Computed values

titanium monosilicide (space group Cmmm), +2% uniaxial strain along [100], other dimensions held by DFT (PBE) → lowest zone-center optical phonon frequency (negative if imaginary) 132.5 1/cm
KHfPBr2 (space group P-6m2) by PW91 → lowest zone-center optical phonon frequency (negative if imaginary) 54.00 1/cm
B2 YRh (space group Pm-3m), -2.25% uniaxial strain along [001], other dimensions held by DFT (PBEsol) → lowest zone-center optical phonon frequency (negative if imaginary) 151.1 1/cm
Pb3S2Se (space group P-3m1), +1.5% uniaxial strain along [0001] by DFT (PBEsol) → lowest zone-center optical phonon frequency (negative if imaginary) 45.73 1/cm
Sr2PbSnO6 (space group P4/mmm) by SevenNet-0 (machine-learned potential) → lowest zone-center optical phonon frequency (negative if imaginary) -85.39 1/cm
FeCo2Pt (space group C2/m) by EAM (force field) → lowest zone-center optical phonon frequency (negative if imaginary) 47.44 1/cm
Na3BiO4 (space group I-42m) by DFT (PBE) → lowest zone-center optical phonon frequency (negative if imaginary) 135.3 1/cm
Al2PBr (space group R3m) by PBE+D3(BJ) → lowest zone-center optical phonon frequency (negative if imaginary) 49.31 1/cm
LiAgNi2O4 (space group P2/m) by PET-OMat-S (machine-learned potential) → lowest zone-center optical phonon frequency (negative if imaginary) 50.00 1/cm
BiGa2N3 (space group P3m1), on the lattice of InGa2N3 by PET-OMat-S (machine-learned potential) → lowest zone-center optical phonon frequency (negative if imaginary) 25.93 1/cm
LiZnPS4 (space group I-4), at 0.5 GPa by DFT (r2SCAN) → lowest zone-center optical phonon frequency (negative if imaginary) 87.08 1/cm, mean high-frequency relative permittivity 4.572, n_avg (long-wavelength limit, mean over directions) 2.138, optical anisotropy Δn (ne − no) 0.014
BaCaTi2O6 (space group Fm-3m), on the lattice of BaSrTi2O6 by DFT-LDA → lowest zone-center optical phonon frequency (negative if imaginary) -147.3 1/cm
WHf3O8 (space group Cmmm) by PET-OMat-S (machine-learned potential) → lowest zone-center optical phonon frequency (negative if imaginary) -318.7 1/cm
K3TiF7 (space group P4/mbm) by DFT (PBE) → lowest zone-center optical phonon frequency (negative if imaginary) -65.36 1/cm, mean high-frequency relative permittivity 2.158, n_avg (long-wavelength limit, mean over directions) 1.469, optical anisotropy Δn (ne − no) 0.017
CrTaO4 (space group Cmmm), -2% biaxial strain in the (001) plane by DFT (PBE) → lowest zone-center optical phonon frequency (negative if imaginary) 16.95 1/cm
SnCaHf2O6 (space group Amm2) by DFT (PBE) → lowest zone-center optical phonon frequency (negative if imaginary) -86.19 1/cm